Computed values

[RPBE//r²SCAN+rVV10] GaF3(01-12) at its sixfold site, reaction Ga(HCOO)2* + F* → Ga vacancy + GaF(HCOO)2(g) at a top Ga atom (originally bonded to 6 F), 2.01 nm² cell (remark: not checked against measurements; a state may be metastable): desorption energy of the etch product = 2.03 eV
[ωB97M-V//r²SCAN+rVV10] LaCl3 (10-10) surface, reaction La(CF3COO)* + 2 Cl* → La vacancy + LaCl2(CF3COO)(g) at a top La atom (originally bonded to 8 Cl), 1.96 nm² cell (remark: not checked against measurements): desorption energy of the etch product = 5.53 eV
[rev-vdW-DF2//r²SCAN+rVV10] fluorinated monoclinic HfO2(-111), with 18.3 F per nm², reaction Hf(CO)* + 4 F* → Hf vacancy + HfF4(CO)(g) at a top Hf atom (originally bonded to 6 F; already out on the surface, 6.3 Å from its lattice site), in a rebuilt form of the surface, 1.31 nm² cell (remark: not checked against measurements; a state may be metastable; the surface has many rebuilt forms, and lower ones may exist; the surface is metastable, as it has a lower form): desorption energy of the etch product = 2.16 eV
[rev-vdW-DF2//r²SCAN+rVV10] (01-12) surface of α-AlF3 at its hexacoordinate site, reaction Al(PMe3)2* + 3 F* → Al vacancy + AlF3(PMe3)2(g) at a top Al atom (originally bonded to 6 F), 1.92 nm² cell (remark: not checked against measurements; a state may be metastable): desorption energy of the etch product = 3.72 eV
[RPBE//r²SCAN+rVV10] MnCl2(10-14), reaction Mn(Me2amd)2* → Mn vacancy + Mn(Me2amd)2(g) (Me2amd = N,N'-dimethylacetamidinate) at a top Mn atom (originally bonded to 5 Cl), 1.58 nm² cell (remark: not checked against measurements): desorption energy of the etch product = 0.13 eV
[rev-vdW-DF2//r²SCAN+rVV10] bare α-Al2O3(0001), reaction AlCl3(NMe3)2* + 3 H* (on O) → Al vacancy holding 3 H + AlCl3(NMe3)2(g) at a top Al atom (originally bonded to 3 O), 1.37 nm² cell (remark: not checked against measurements; a state may be metastable): desorption energy of the etch product = 1.65 eV
[RPBE//r²SCAN+rVV10] HfF4(100) carrying one additional HfF4 formula unit, reaction HfBr4* → HfBr4(g) at the added Hf atom (originally bonded to 6 F), 1.52 nm² cell (remark: not checked against measurements; a state may be metastable): desorption energy of the etch product = -0.36 eV
[RPBE//r²SCAN+rVV10] amorphous SiO2 containing 1.4 free OH per nm², reaction Si(OCH3)4* + 4 H* (on O) → Si vacancy holding 4 H + Si(OCH3)4(g) at a top Si atom (originally bonded to 4 O), 1.45 nm² cell (remark: not checked against measurements; a state may be metastable; another Si also takes a fifth neighbour, which the equation doesn't show; one patch of a glass that a learned potential made; the site is in a strained three-membered ring; the surface is metastable, as it has a lower form): desorption energy of the etch product = 0.54 eV
[ωB97M-V//r²SCAN+rVV10] LiF (100) surface, reaction Li(PEt3)* + F* → Li vacancy + LiF(PEt3)(g) at a top Li atom (originally bonded to 5 F), 1.18 nm² cell (remark: not checked against measurements): desorption energy of the etch product = 3.88 eV
[rev-vdW-DF2//r²SCAN+rVV10] HfOF2 in the amorphous phase, reaction Hf(HCOO)2* + 2 F* → Hf vacancy + HfF2(HCOO)2(g) at a top Hf atom (originally bonded to 6 F), 1.39 nm² cell (remark: not checked against measurements; a state may be metastable; one site of one small amorphous model): desorption energy of the etch product = 3.21 eV
[rev-vdW-DF2//r²SCAN+rVV10] MgCl2 (10-14) surface, reaction Mg(CH3COO)* + Cl* → Mg vacancy + MgCl(CH3COO)(g) at a top Mg atom (originally bonded to 5 Cl), 1.56 nm² cell (remark: not checked against measurements): desorption energy of the etch product = 3.00 eV
[RPBE//r²SCAN+rVV10] alpha-PdCl2(110), reaction Pd(NMe2)* + Cl* → Pd vacancy + PdCl(NMe2)(g) at a top Pd atom (originally bonded to 4 Cl), 1.55 nm² cell (remark: not checked against measurements; another spin state is close in energy): desorption energy of the etch product = 2.49 eV
[r²SCAN+rVV10] β-ZrF4(100) + 1 ZrF4 unit, reaction Zr(acnac)3* + F* → ZrF(acnac)3(g) (acnac = 4-iminopent-2-en-2-olate) at the added Zr atom (originally bonded to 6 F), 1.54 nm² cell (remark: not checked against measurements; a state may be metastable): desorption energy of the etch product = 3.43 eV
[r²SCAN+rVV10] HfF4 (-111) surface, reaction Hf(NMe2)* + 3 F* → Hf vacancy + HfF3(NMe2)(g) at a top Hf atom (originally bonded to 6 F), 1.78 nm² cell (remark: not checked against measurements): desorption energy of the etch product = 3.32 eV
[HSE06-D3(BJ)//r²SCAN+rVV10] ScF3(100) surface at a six-coordinate site, reaction Sc(Me2amd)3* → Sc vacancy + Sc(Me2amd)3(g) (Me2amd = N,N'-dimethylacetamidinate) at a top Sc atom (originally bonded to 6 F), 1.62 nm² cell (remark: not checked against measurements; a state may be metastable; includes a rearrangement of the surface; the vacancy's form may be peculiar to r2SCAN+rVV10): desorption energy of the etch product = 3.84 eV
[rev-vdW-DF2//r²SCAN+rVV10] (111)-oriented β-PbF2 surface, reaction PbI2* → Pb vacancy + PbI2(g) at a top Pb atom (originally bonded to 7 F), 1.35 nm² cell (remark: not checked against measurements; may include a rearrangement of the surface; the vacancy's form may be peculiar to r2SCAN+rVV10): desorption energy of the etch product = 2.63 eV
[r²SCAN+rVV10] surface-chlorinated monoclinic HfO2(-111) (Cl coverage: 9.2 atoms/nm²), reaction Hf(NH2)4* → Hf vacancy + Hf(NH2)4(g) at a top Hf atom (originally bonded to 4 O and 3 Cl), 1.31 nm² cell (remark: not checked against measurements; includes the strain of a crowded layer; may include a rearrangement of the surface): desorption energy of the etch product = 4.63 eV
[rev-vdW-DF2//r²SCAN+rVV10] ZnF2(110) with one added ZnF2 unit, reaction Zn(PMe3)* + 2 F* → ZnF2(PMe3)(g) at the added Zn atom (originally bonded to 5 F), 1.65 nm² cell (remark: not checked against measurements; a state may be metastable): desorption energy of the etch product = 2.75 eV
[HSE06-D3(BJ)//r²SCAN+rVV10] five-coordinate site of CrF3(01-12), reaction Cr(CH3)2* + F* → Cr vacancy + CrF(CH3)2(g) at a top Cr atom (originally bonded to 5 F), 1.27 nm² cell (remark: not checked against measurements; a state may be metastable; includes a rearrangement of the surface): desorption energy of the etch product = 3.88 eV